Calculations on Al(C₂H₅)(CH₃)(ads) → Al(CH₃)(ads) + C₂H₅(ads) on Al₃Ta(110) with Al termination with rev-vdW-DF2 yield a Al-C distance in the transition state (breaking bond) of 2.82 Å, a magnitude of the transition state's imaginary frequency (rigid slab) of 17 cm-1, a net Bader charge on the adsorbate in the transition state of -0.45 e and a zero-point correction to the forward barrier of -0.01 eV. With rev-vdW-DF2, we obtain for the conversion of Al(CH₃CH(CH₂)CH₃)I(ad) to AlI(ad) + CH₃CH(CH₂)CH₃(ad) on the mixed Al/Sc termination of Al₃Sc(111) a Al-C distance in the transition state (breaking bond) of 2.63 Å, a magnitude of the transition state's imaginary frequency (rigid slab) of 83 cm-1, a net Bader charge on the adsorbate in the transition state of -1.04 e and a zero-point correction to the forward barrier of -0.03 eV. Calculations on the reaction AlH(Cp)* → AlH* + (Cp)* on Al-terminated γ-TiAl(110) with rev-vdW-DF2 yield a Al-C distance in the transition state (breaking bond) of 2.42 Å, a magnitude of the transition state's imaginary frequency (rigid slab) of 46 cm-1, a net Bader charge on the adsorbate in the transition state of -0.57 e and a zero-point correction to the forward barrier of -0.03 eV. Calculations on the CH₃CH(CH₂)CH₃ detachment step on Al–Ir-terminated IrAl(110) (Al(CH₃CH(CH₂)CH₃)2(acac)* → Al(CH₃CH(CH₂)CH₃)(acac)* + CH₃CH(CH₂)CH₃*) (acac: acetylacetonate) with rev-vdW-DF2 (remark: DFT didn't follow the whole path) yield a Al-C distance in the transition state (breaking bond) of 2.12 Å, a magnitude of the transition state's imaginary frequency (rigid slab) of 68 cm-1, a net Bader charge on the adsorbate in the transition state of -0.97 e and a zero-point correction to the forward barrier of 0.04 eV. Calculations on Al(CH₃CH(CH₂)CH₃)* → Al* + CH₃CH(CH₂)CH₃* on Al-terminated Al₃Ti(110) with rev-vdW-DF2 yield a Al-C distance in the transition state (breaking bond) of 2.61 Å, a magnitude of the transition state's imaginary frequency (rigid slab) of 90 cm-1, a net Bader charge on the adsorbate in the transition state of -0.75 e and a zero-point correction to the forward barrier of -0.04 eV. Calculations on Al(C₂H₅)₃(a) → Al(C₂H₅)₂(a) + C₂H₅(a), RhAl(110), Al/Rh termination with rev-vdW-DF2 yield a Al-C distance in the transition state (breaking bond) of 2.68 Å, a magnitude of the transition state's imaginary frequency (rigid slab) of 129 cm-1, a net Bader charge on the adsorbate in the transition state of 0.14 e and a zero-point correction to the forward barrier of -0.02 eV. With rev-vdW-DF2, we obtain for the fragmentation of the adsorbed aluminum amidinate Al(Me-amd)(CH₃)₂ into adsorbed Al(Me-amd)(CH₃) and adsorbed CH₃ on NiAl(110) terminated by a plane of aluminum and nickel atoms (Me-amd: N,N'-dimethylacetamidinate) a Al-C distance in the transition state (breaking bond) of 2.40 Å, a magnitude of the transition state's imaginary frequency (rigid slab) of 64 cm-1, a net Bader charge on the adsorbate in the transition state of -0.30 e and a zero-point correction to the forward barrier of -0.04 eV. With rev-vdW-DF2, we obtain for the reaction Al(CH3CH(CH2)CH3)(acac)* → Al(acac)* + CH3CH(CH2)CH3* on Al-terminated RuAl(100) (acac: acetylacetonate) a Al-C distance in the transition state (breaking bond) of 2.48 Å, a magnitude of the transition state's imaginary frequency (rigid slab) of 41 cm-1, a net Bader charge on the adsorbate in the transition state of -1.65 e and a zero-point correction to the forward barrier of -0.03 eV.